Calculated properties

[DFT (PBEsol)] orthorhombic BaSrGa6Al2 (space group Pmn21), superlattice period 2 + 2: density of states within about 0.4 eV of the Fermi level = 0.278 states/eV per atom
[r2SCAN meta-GGA] tetragonal YC2 (space group I4/mmm): density of states within about 0.4 eV of the Fermi level = 0.238 states/eV per atom
[DFT-LDA] orthorhombic TiVB2 (space group Pmc21), superlattice period 2 + 2: density of states within about 0.4 eV of the Fermi level = 0.433 states/eV per atom
[DFT (PBEsol)] 1T-LiTiS2 (space group P-3m1): density of states within about 0.4 eV of the Fermi level = 0.456 states/eV per atom
[DFT-LDA] tetragonal MgAgAs (space group P4/nmm): density of states within about 0.4 eV of the Fermi level = 0.131 states/eV per atom
[MS2] Zr3Ta3AlIr (space group R3), 1 + 1 superlattice: density of states within about 0.4 eV of the Fermi level = 0.738 states/eV per atom
[DFT (PBEsol)] Hf2Zr2C2SeS (space group P-6m2), 1 + 1 superlattice: density of states within about 0.4 eV of the Fermi level = 0.213 states/eV per atom
[r2SCAN+D4] tetragonal Au3GaTe4 (space group I-42m): density of states within about 0.4 eV of the Fermi level = 0.469 states/eV per atom